Q: What does ωB97M-V//ωB97X-D3(BJ) give for I⁻ production by DEA to gas-phase TaI4 with TaI3 as the neutral fragment (remark: not checked against measurements; a ground state's spin is unsure)?
A: The thermochemical threshold at 0 K is 0.04 eV.

Task: estimate the r²SCAN-D4//ωB97X-D3(BJ) result for the gas-phase dissociative ionization e⁻ + GeMe3Br → GeMe2Br⁺ + CH3 + 2 e⁻ (remark: not checked against measurements).
Answer: thermochemical threshold at 0 K 10.04 eV

Q: What does B2GP-PLYP-D3(BJ)//ωB97X-D3(BJ) give for the gas-phase dissociative ionization e⁻ + GaH2(OtBu) → GaH(OtBu)⁺ + H + 2 e⁻ (remark: not checked against measurements)?
A: The thermochemical threshold at 0 K is 9.94 eV.

Task: estimate the B2GP-PLYP-D3(BJ)//ωB97X-D3(BJ) result for the gas-phase dissociative ionization e⁻ + Et2O → CH3CH2OCH2 + CH3⁺ + 2 e⁻ (parent molecule: diethyl ether) (remark: this method's mean absolute error is over its lab check's limit).
Answer: thermochemical threshold at 0 K 13.34 eV

Q: What does B2GP-PLYP-D3(BJ)//ωB97X-D3(BJ) give for the gas-phase dissociative ionization e⁻ + FeCl(CO)2 → Fe(CO)2⁺ + Cl + 2 e⁻ (remark: not checked against measurements; a ground state's spin is unsure; spin-contaminated)?
A: The thermochemical threshold at 0 K is 10.27 eV.

Q: What does CCSD(T)//ωB97X-D3(BJ) give for Br atom elimination from PH2Br upon gas-phase electron capture to leave the PH2⁻ anion (remark: not checked against measurements)?
A: The thermochemical threshold at 0 K is 1.44 eV.

Q: What does r²SCAN-D4//ωB97X-D3(BJ) give for the gas-phase ion-pair formation e⁻ + SiMe2(CF3) → SiMe(CF3)⁻ + CH3⁺ + e⁻ (remark: not checked against measurements)?
A: The thermochemical threshold at 0 K is 11.41 eV.

Task: estimate the PBE0-D3(BJ)//ωB97X-D3(BJ) result for the gas-phase dissociative electron attachment e⁻ + Hacnac → CH3NHC(CH)CH3⁻ + CH3CO (parent molecule: 4-methylamino-3-penten-2-one) (remark: not checked against measurements).
Answer: thermochemical threshold at 0 K 4.02 eV

Task: estimate the PBE0-D3(BJ)//ωB97X-D3(BJ) result for the electron-induced dipolar dissociation of gaseous Hf(SiH3)Cl3 into HfCl3⁺ and SiH3⁻ (remark: not checked against measurements).
Answer: thermochemical threshold at 0 K 9.05 eV

Task: estimate the r²SCAN-D4//ωB97X-D3(BJ) result for the gas-phase dissociative electron attachment e⁻ + PbF3 → PbF2⁻ + F (remark: not checked against measurements).
Answer: thermochemical threshold at 0 K 0.40 eV

Task: estimate the r²SCAN-D4//ωB97X-D3(BJ) result for gas-phase dissociative attachment (e + VO(OH) → OH⁻ + VO) (remark: not checked against measurements).
Answer: thermochemical threshold at 0 K 2.64 eV

Q: What does B2GP-PLYP-D3(BJ)//ωB97X-D3(BJ) give for the NbF2⁺ + F + 2e⁻ channel in electron ionization of gaseous NbF3 (remark: not checked against measurements; a ground state's spin is unsure)?
A: The thermochemical threshold at 0 K is 13.76 eV.

Q: What does B2GP-PLYP-D3(BJ)//ωB97X-D3(BJ) give for the electron-induced dipolar dissociation of gaseous WO(OH)2 into WO(OH)⁺ and OH⁻ (remark: not checked against measurements)?
A: The thermochemical threshold at 0 K is 11.62 eV.

Q: What does r²SCAN-D4//ωB97X-D3(BJ) give for the gas-phase dissociative electron attachment e⁻ + RhMe(CO)2 → RhMe(CO)⁻ + CO (remark: not checked against measurements)?
A: The thermochemical threshold at 0 K is 0.46 eV.

Task: estimate the r²SCAN-D4//ωB97X-D3(BJ) result for the gas-phase dissociative ionization e⁻ + MoCpMe(CO)3 → MoCp(CO)3⁺ + CH3 + 2 e⁻ (remark: not checked against measurements).
Answer: thermochemical threshold at 0 K 9.20 eV

Task: estimate the B2GP-PLYP-D3(BJ)//ωB97X-D3(BJ) result for the gas-phase dissociative ionization e⁻ + TiCl3(OAc) → TiCl2(OAc) + Cl⁺ + 2 e⁻ (remark: not checked against measurements).
Answer: thermochemical threshold at 0 K 16.29 eV